Simulation summary

SiH3CH3* → CH3* + SiH3* on Si-terminated PtSi(011) (lattice parameters b < a < c) was studied in rev-vdW-DF2, where its breaking C-Si bond distance at the TS equals 2.43 angstrom, its ν‡ (magnitude of the imaginary frequency, fixed slab) equals 226 1/cm, its net QTAIM charge on the adsorbate in the transition state equals -0.08 e and its E_ZPE(TS) − E_ZPE(IS) equals -0.06 eV.